Calculated properties

With ωB97M-V//PBE0-D3(BJ), we obtain for the gas-phase reaction [GaMeCl2]2 → 2 GaMeCl2 a dissociation enthalpy ΔH at 298 K of 101.0 kJ/mol, a ΔG (298 K, 1 bar) of 46 kJ/mol, a ΔG (500 K, 1 bar) of 7 kJ/mol and a ΔG (700 K, 1 bar) of -32 kJ/mol.
Calculations on Al(i) in Al5Mo (R-3c) with r²SCAN (remark: this method missed its lab check on diffusion in compounds) yield a basal-plane migration energy of 0.29 eV and a basal-plane diffusion activation energy Q, E_f + Em, stoichiometric composition at 300 °C of 4.94 eV.
With LC-ωPBE-D3(BJ)/SMD//B3LYP-D4, we obtain for the aqueous oxidation of the Si-Si bond of Si(OH)-Si across the dimer of a nine-atom cage cut from Si(100) and capped with H (a cluster model of silicon) by peracetic acid (reactants plus 3 explicit H2O, etchant conc. 1 M, multistep oxidative route) (remark: this method missed its lab check) a Δ‡G at 25 °C (greatest increase from the reactants or any preceding local minimum) of 95.5 kJ/mol and a log10(k_Eyring/s⁻¹) per bond at 25 °C with 1 mol/L etchant of -3.9.
With r2SCAN with HSE06 band edges + a polaron self-interaction correction, we obtain for Na on B's site in Al7BN8 (Cm) (an ordered alloy) a ZPL position for electron capture by a center of charge -1 of 3.37 eV, a relaxation energy for electron capture in charge state -1 of 0.70 eV, a mean phonon energy ħω for electron capture at q = -1 of 84 meV, a lower limit on the Huang–Rhys factor for electron capture by a center of charge -1 of 8.4, a classical activation energy for non-radiative electron capture by a centre of charge -1 of 2.54 eV and a luminescence band width at 300 K for capture of an electron by the defect with charge -1 of 0.59 eV.
Calculations on C adatom on Rh(111) already carrying 4.0 CO species/nm² (simulation cell of 1.01 nm² in the surface plane) with rev-vdW-DF2 yield a q_Bader(ads) of -0.37 e, an adsorption-induced work function change of 0.02 eV and an ω_max of the adsorbate (harmonic) of 560 cm-1.
With r2SCAN+rVV10//rev-vdW-DF2, we obtain for ZrBr3 (P63/mcm) (remark: has imaginary modes; open d shells are described poorly without a U; only collinear orders in a small cell were searched) a net magnetic moment per f.u. of 0.17 Bohr magnetons and a maximum magnetic moment on an individual atom of 0.13 Bohr magnetons.
With ωB97M-V//r2SCAN+rVV10, we obtain for the reaction Zn(HCOO)2* → Zn vacancy + Zn(HCOO)2(g) at a top Zn atom (originally bonded to 5 F) on (110) ZnF2 surface (lateral cell area of 1.65 nm²) (remark: not checked against measurements; a state may be metastable) an E_des of the etch product of 4.12 eV.
Calculations on trisilylamine adsorbed on fluorinated monoclinic ZrO2(-111), with 18.0 F per nm² (coverage 0.75 per nm², intact) with r2SCAN+rVV10 (remark: the surface is metastable, as it has a lower form; a bond of the surface opens) yield a shortest bond from adsorbate H to surface Zr of 2.18 angstrom, a largest Si-H bond length change, adsorbed minus free molecule of 0.035 angstrom and a largest Si-N bond length change, adsorbed minus free molecule of -0.030 angstrom.